Calculations on a (101) film of SrNi2Ga2 (about 12 Å thick (on the ordered crystal's own axes)) with DFT-PBEsol yield a density of states within about 0.2 eV of the Fermi level of 0.571 states/eV per atom. Calculations on an AuRh2Y2(100) slab [P4/mbm] (3.6 Å thin film) with WC (remark: doubtful) yield a density of states within about 0.2 eV of the Fermi level of 0.637 states/eV per atom. With DFT-PBEsol, we obtain for Ga4IrFeY2 [Amm2] (remark: not the ground state) a density of states within about 0.2 eV of the Fermi level of 0.784 states/eV per atom, a spin polarisation near the Fermi level of -29.31 %, a shear modulus (Hill average) of 43.18 GPa, a Young's modulus (Hill average) of 114.2 GPa, a largest spin moment on one atom of 1.860 μB and a Poisson's ratio (Hill average) of 0.323. With DFT (LDA), we obtain for a sheet of Zr3TaS8 [R-3m] (3 layers) a density of states within about 0.2 eV of the Fermi level of 0.346 states/eV per atom. With HISS, we obtain for the (10-10) surface of Sc3ZnAl3Si2 [P-62m] (5.8 Å film) a density of states within about 0.2 eV of the Fermi level of 0.282 states/eV per atom. With r2SCAN+SOC, we obtain for the (11-20) surface of ZrNbW2N4 [P-6m2] (5.9 Å film) a density of states within about 0.2 eV of the Fermi level of 0.551 states/eV per atom. With DFT-r2SCAN, we obtain for the (11-20) surface of TiBiSe2 [P-6m2] (5.2 Å film) a density of states within about 0.2 eV of the Fermi level of 0.201 states/eV per atom and a largest spin moment on one atom of 0.263 μB. With DFT-PBEsol, we obtain for an IrRu5(10-10) slab [P-62m] (12.1 Å thin film) a density of states within about 0.2 eV of the Fermi level of 1.291 states/eV per atom. Calculations on an AuPtTi(110) slab [I4mm] (4.7 Å thin film) with r2SCAN+SOC yield a density of states within about 0.2 eV of the Fermi level of 0.759 states/eV per atom. Calculations on an AlRu3NbTi(010) slab [Amm2] (4.3 Å thin film) with vdW-DF-cx yield a density of states within about 0.2 eV of the Fermi level of 0.702 states/eV per atom. Calculations on the (101) surface of WPt5Zn4 [P4/mmm] (5.5 Å film) with DFT-PBEsol yield a density of states within about 0.2 eV of the Fermi level of 0.433 states/eV per atom. With DFT-r2SCAN, we obtain for an AgAu3(100) slab [I4/mmm] (8.1 Å thin film) (remark: doubtful) a density of states within about 0.2 eV of the Fermi level of 0.326 states/eV per atom. Calculations on the (010) surface of BaPd2Al [Pmmn] (10.4 Å film) with v2-sregTM yield a density of states within about 0.2 eV of the Fermi level of 0.527 states/eV per atom. Calculations on a Pd2CoHf6(010) slab [Amm2] (13.7 Å thin film) with DFT-r2SCAN yield a density of states within about 0.2 eV of the Fermi level of 0.902 states/eV per atom. With DFT-HSE06, we obtain for the (110) surface of Mg2Zn3Ga4 [Fmmm] (6.6 Å film) (remark: doubtful: the cells may differ in a second way, such as a distortion that only some of them made, so their differences needn't come from the stated change) a density of states within about 0.2 eV of the Fermi level of 0.264 states/eV per atom. Calculations on the (11-20) surface of Hf2AsP [P63/mmc] (9.2 Å film) with DFT (LDA) yield a density of states within about 0.2 eV of the Fermi level of 0.472 states/eV per atom. With DFT-PBEsol, we obtain for a NpSi(001) slab [Cmcm] (10.2 Å thin film) a density of states within about 0.2 eV of the Fermi level of 2.214 states/eV per atom. With DFT-r2SCAN, we obtain for InSc2S [R-3m] a density of states within about 0.2 eV of the Fermi level of 0.472 states/eV per atom and a mean Fermi velocity of 4.463 10⁵ m/s. With optB88-vdW, we obtain for an ordered AlAs0.5Sb0.5(010) slab [R-3m] (7.6 Å thin film) a density of states within about 0.2 eV of the Fermi level of 0.449 states/eV per atom. With HSE12s, we obtain for a Ru3Sc3BP2(10-10) slab [P-62m] (5.6 Å thin film) a density of states within about 0.2 eV of the Fermi level of 0.472 states/eV per atom. With MVS, we obtain for the (110) surface of Sc2Pd2Ge3 [Cmcm] (7.8 Å film) a density of states within about 0.2 eV of the Fermi level of 0.553 states/eV per atom. Calculations on hexagonal PdTe with DFT (LDA) yield a density of states within about 0.2 eV of the Fermi level of 0.525 states/eV per atom and a mean Fermi velocity of 5.730 10⁵ m/s. With DFT-PBEsol, we obtain for a NbVO4(001) slab [C2/m] (12.5 Å thin film) a density of states within about 0.2 eV of the Fermi level of 0.573 states/eV per atom, a spin polarisation near the Fermi level of 94.35 % and a largest spin moment on one atom of 1.450 μB. With DFT-PBEsol, we obtain for a Cu5Co2(11-20) slab [R-3m] (5.0 Å thin film) a density of states within about 0.2 eV of the Fermi level of 0.621 states/eV per atom and a largest spin moment on one atom of 1.853 μB.